Computed values

Crystal & Case & Method & Remark & Result \\
\hline
amorphous HfO2 with 6.7 F atoms/nm² & C atom (bonded to H, N and C; one of 2 alike) of intact adsorbed pyridine, adsorbed at an areal density of 0.84/nm² & HSE06 ΔSCF on r2SCAN+rVV10 geometries & not checked against measurements; one small patch, and a learned potential made the glass; the surface is metastable, as it has a lower form & core-level C 1s binding-energy shift (relative to C bonded to H, N and C in gaseous pyridine) 0.31 eV \\
an isolated pair of neutral Kr and Au atoms & lowest electronic state found, head-on collision, by centre-of-mass energy & scalar-relativistic Hartree-Fock & not checked against measurements & minimum approach distance at an energy of 1000 eV 0.708 Å; minimum approach distance at an energy of 3000 eV 0.517 Å \\
gas-phase cleavage of the parent ion SnCl2Br2⁺ into the fragment ion SnClBr2⁺ and atomic Cl & - & ωB97M-V//ωB97X-D3(BJ) & not checked against measurements & dissociation energy (T = 0 K) 1.38 eV \\
the reaction Al(CH2CHCH2)(C2H5)2* → Al(C2H5)2* + CH2CHCH2* on Al/Ni-terminated NiAl(110) & - & harmonic transition-state theory on optB88-vdW//rev-vdW-DF2 & the same calculation in rev-vdW-DF2 missed its lab check on barriers & log10 of the forward rate coefficient in s⁻¹ at 200 °C 11.0; log10 of the forward rate coefficient in s⁻¹ at 300 °C 11.4; log10 of the forward rate coefficient in s⁻¹ at 400 °C 11.6; log10(k_rev/s⁻¹) at 300 °C, per site at unit coverages 9.0; log10 of the probability of reaction per surface impingement from the gas at 300 °C 0.0 \\